r2SCAN+rVV10 gives C₁₃H₁₆BNO₂ in C2/c, No. 15 a ΔE_f of -0.21 eV atom⁻¹.

DFT (r2SCAN) predicts that Ti6MoZn5 in Cmmm has a ΔE_f of -0.23 eV atom⁻¹.

DFT (r2SCAN) predicts that Ca₃Ga₂Sn₂SiO₁₂ in I4₁/acd, No. 142 has a ΔE_f of -2.64 eV atom⁻¹.

DFT (r2SCAN) gives Sr3Cu2Al9 in Immm a ΔE_f of -0.22 eV atom⁻¹.

DFT (r2SCAN) gives LuOsB2 in Pnma a ΔE_f of -0.69 eV atom⁻¹.

DFT (r2SCAN) gives FeCo₃P₄ in Pm, No. 6 a ΔE_f of -0.50 eV atom⁻¹.

r2SCAN+rVV10 gives Tl3Cr2ZrSe6 in C2/m a ΔE_f of -0.87 eV atom⁻¹.

DFT (r2SCAN) gives RbBeCrS₃ in Cmcm, No. 63 a ΔE_f of -1.25 eV atom⁻¹.

DFT (r2SCAN) predicts that Sr2Al2Si3 in C2/m has a ΔE_f of -0.37 eV atom⁻¹.

DFT (r2SCAN) predicts that ScHfAl in P6₃/mmc, No. 194 has a ΔE_f of -0.30 eV atom⁻¹.

r2SCAN+rVV10 predicts that C14H13ClN2PdS in P-1 has a ΔE_f of -0.01 eV atom⁻¹.

r2SCAN+rVV10 predicts that Fr₂SnAt₂Cl₂ in I4/mmm, No. 139 has a ΔE_f of -1.47 eV atom⁻¹.

DFT (r2SCAN) predicts that ZrCo₂Zn in Fm3̄m, No. 225 has a ΔE_f of -0.23 eV atom⁻¹.

r2SCAN+rVV10 gives MgGa2Te4 in I422 a ΔE_f of -0.40 eV atom⁻¹.

r2SCAN+rVV10 gives RaHfS₃ in Pm3̄m, No. 221 a ΔE_f of -2.13 eV atom⁻¹.

DFT (r2SCAN) predicts that La₃SnO₂ in I4/mmm, No. 139 has a ΔE_f of -2.40 eV atom⁻¹.

r2SCAN+rVV10 predicts that tantalum diselenide in P6₃mc, No. 186 has a ΔE_f of -0.91 eV atom⁻¹.

r2SCAN+U+rVV10 predicts that CsNiSbCl₆ in P312, No. 149 has a ΔE_f of -1.27 eV atom⁻¹.

DFT (r2SCAN) gives La₄CoGa₁₂ in Im3̄m, No. 229 a ΔE_f of -0.52 eV atom⁻¹.

DFT (r2SCAN) gives Ti₂RhAu₆ in C2/m, No. 12 a ΔE_f of -0.34 eV atom⁻¹.

r2SCAN+rVV10 predicts that Ba₄NpS₆ in R3̄c, No. 167 has a ΔE_f of -2.33 eV atom⁻¹.

DFT (r2SCAN) predicts that Ca₃InN₃ in P6₃/m, No. 176 has a ΔE_f of -0.74 eV atom⁻¹.

DFT (r2SCAN) predicts that Y5In4Al in P4/mmm has a ΔE_f of -0.57 eV atom⁻¹.

DFT (r2SCAN) gives TlCeMnS₃ in Pnma, No. 62 a ΔE_f of -1.50 eV atom⁻¹.